DFT results

(11-20) trigonal MgSnCoF6 surface (P312), t_film = 5.3 Å by HISS => calculated band gap 5.9 eV
(010) orthorhombic BaHOBr surface (Pnma), t_film = 8.6 Å by HLE17 => calculated band gap 5.4 eV
(10-10) trigonal ZrNi3Zn2 surface (P-3m1), t_film = 10.8 Å by HSEsol => calculated band gap 0.0 eV
monoclinic barium pyroselenite (BaSe2O5) (C2/c) by OFR2 => calculated band gap 3.2 eV